dissociative electron ionisation of an isolated BrCN molecule into CBr⁺, atomic nitrogen and 2 outgoing electrons, parent molecule: cyanogen bromide
functional: B2GP-PLYP-D3(BJ)//ωB97X-D3(BJ)
remark: this method's mean absolute error is over its lab check's limit
E_th (thermochemical, 0 K): 16.78 eV

the gas-phase dissociative ionization e⁻ + SiF3(dmp) → SiF3⁺ + dmp + 2 e⁻, dmp: 3-dimethylaminopropyl
functional: ωB97M-V//ωB97X-D3(BJ)
remark: not checked against measurements
E_th (thermochemical, 0 K): 13.50 eV

gas-phase electron-impact dissociative ionization TiFCl3 + e⁻ → Cl⁺ + TiFCl2 + 2e⁻
functional: PBE0-D3(BJ)//ωB97X-D3(BJ)
remark: not checked against measurements
E_th (thermochemical, 0 K): 16.81 eV

gas-phase dissociative electron attachment e⁻ + SbPhCl2 → SbPhCl⁻ + Cl
functional: B2GP-PLYP-D3(BJ)//ωB97X-D3(BJ)
remark: not checked against measurements
E_th (thermochemical, 0 K): 1.69 eV

gas-phase dissociative ionization e⁻ + AcOMe → OAc⁺ (rearranged) + CH3 + 2 e⁻, parent molecule: methyl acetate
functional: CCSD(T)//ωB97X-D3(BJ)
E_th (thermochemical, 0 K): 11.38 eV

electron-attachment-induced dissociation of gaseous SnH2(py) into SnH(py) and a free H⁻ ion, py: pyridine
functional: PBE0-D3(BJ)//ωB97X-D3(BJ)
remark: not checked against measurements
E_th (thermochemical, 0 K): 1.98 eV

the gas-phase dissociative ionization e⁻ + HSO2 → SO2 + H⁺ + 2 e⁻
functional: r²SCAN-D4//ωB97X-D3(BJ)
remark: not checked against measurements
E_th (thermochemical, 0 K): 14.62 eV

dissociative electron attachment to gas-phase Nb(NH2)5 forming NH2⁻ and Nb(NH2)4
functional: ωB97M-V//ωB97X-D3(BJ)
remark: not checked against measurements
E_th (thermochemical, 0 K): 2.02 eV

gas-phase electron-impact dissociative ionization InOCl + e⁻ → Cl⁺ + InO + 2e⁻
functional: ωB97M-V//ωB97X-D3(BJ)
remark: not checked against measurements
E_th (thermochemical, 0 K): 16.09 eV

the gas-phase ion-pair formation e⁻ + CHI3 → CHI2⁺ + I⁻ + e⁻
functional: B2GP-PLYP-D3(BJ)//ωB97X-D3(BJ)
remark: not checked against measurements
E_th (thermochemical, 0 K): 6.70 eV

gas-phase dissociative electron attachment e⁻ + 2-C4F6 → CF3CC + CF3⁻, parent molecule: hexafluoro-2-butyne
functional: PBE0-D3(BJ)//ωB97X-D3(BJ)
remark: not checked against measurements
E_th (thermochemical, 0 K): 3.78 eV

reaction Hf(NH2)3(g) + e⁻ → Hf(NH2)2⁺(g) + NH2(g) + 2e⁻
functional: r²SCAN-D4//ωB97X-D3(BJ)
remark: not checked against measurements
E_th (thermochemical, 0 K): 10.54 eV